A 2D sheet of BiSb3Te6 (biaxial in-plane strain ε = +2%) was studied in DFT-PBE, where its ionization potential equals 5.2 eV.
Within DFT-PBEsol, Heusler FeCo2Ge (space group Fm-3m) (remark: doubtful) is found to have a DOS near E_F (about ±0.2 eV) of 0.827 states/eV per atom and a spin polarisation in the vicinity of the Fermi level of -53.30 %.
Within PW91, a 2D sheet of PtSnS2Se2 is found to have an ionization potential of 5.5 eV.
Within LDA (VWN), lonsdaleite (carbon) (pressure: 6 GPa) is found to have a hole effective mass (harmonic mean over directions) of 0.462 mₑ. When C (diamond, Fd-3m) at ambient pressure is measured, the hole mass is 0.75 m_e (Hall effective mass).
Ga2ZnNi (space group P-3m1, trigonal) (pressure: 4 GPa) was studied in AM05, where its density of states at the Fermi energy equals 0.471 states/eV per atom and its average Fermi velocity equals 8.377 10⁵ m/s.
Mg2ZnO3 (space group C2/m) was studied in PW91 (remark: doubtful: it includes the strain energy of another functional's geometry), where its total-energy difference E − E(ordered Immm) equals 0.738 meV per atom.
SnSiO4 (space group P-3m1, trigonal) was studied in MACE-MPA-0 (machine-learned potential), where its Hill-averaged shear modulus G_H equals 14.28 GPa, its Young's modulus (Voigt–Reuss–Hill average) equals 40.69 GPa, its elastic constant C11 equals 114.9 GPa, its elastic constant C12 equals 62.88 GPa, its elastic constant C13 equals 69.97 GPa and its elastic constant C33 equals 208.4 GPa.
Within DFT-PBEsol, SnGeSi14 (space group P-42m) (remark: without LO-TO splitting) is found to have a highest phonon wavenumber at q = 0 (without LO–TO splitting) of 492 cm⁻¹.